DFT results

[LAK] CaGe2 in P6_3mc, No. 186, DFT-r2SCAN optimised crystal structure: mean Fermi velocity = 4.96 ×10⁵ m/s